Calculated properties

SrAu3Ag2 (P6/mmm), neutral Ag-on-Au antisite, 36-atom cell
functional: r²SCAN
avg. 1NN radial relaxation around the defect (+ outward, − inward): -0.009 angstrom
maximum host-atom displacement Δr_max: 0.039 angstrom

Pd13Ag3 (Amm2), neutral Pd vacancy (site 3 of 7), 32-atom cell
functional: r²SCAN
avg. 1NN radial relaxation around the defect (+ outward, − inward): -0.041 angstrom
maximum host-atom displacement Δr_max: 0.086 angstrom

tetragonal TiAl3N4 (#139), neutral nitrogen vacancy defect (next to 5 Al and 1 Ti), periodic cell with 40 atoms
functional: r²SCAN
avg. 1NN radial relaxation around the defect (+ outward, − inward): -0.021 angstrom
maximum host-atom displacement Δr_max: 0.270 angstrom

trigonal La7YCo3 (#143), neutral lanthanum vacancy defect (site 2 of 3), periodic cell with 33 atoms
functional: PBEsol
avg. 1NN radial relaxation around the defect (+ outward, − inward): -0.718 angstrom
maximum host-atom displacement Δr_max: 0.905 angstrom

hexagonal HfRhSn (#190), neutral tin vacancy defect, periodic cell with 36 atoms
functional: r²SCAN
avg. 1NN radial relaxation around the defect (+ outward, − inward): -0.110 angstrom
maximum host-atom displacement Δr_max: 0.190 angstrom

monoclinic Ta2Mo2Se7Te (#6), neutral molybdenum vacancy defect (next to 5 Se and 1 Te), periodic cell with 24 atoms
functional: r²SCAN+D3(BJ)
avg. 1NN radial relaxation around the defect (+ outward, − inward): 0.096 angstrom
maximum host-atom displacement Δr_max: 0.594 angstrom

monoclinic MgCd4HgS6 (#8), neutral sulfur vacancy defect (site 2 of 6), periodic cell with 36 atoms
functional: HSE06
avg. 1NN radial relaxation around the defect (+ outward, − inward): -0.056 angstrom
maximum host-atom displacement Δr_max: 1.242 angstrom

hexagonal Mg2FeGa3 (#194), neutral magnesium-on-gallium antisite defect, periodic cell with 36 atoms
functional: r²SCAN
avg. 1NN radial relaxation around the defect (+ outward, − inward): 0.031 angstrom
maximum host-atom displacement Δr_max: 0.083 angstrom